compound	space group	method	remark	calculated least direct gap [eV]
ErPdAs	No. 216	HSE06	4f levels left out	0.53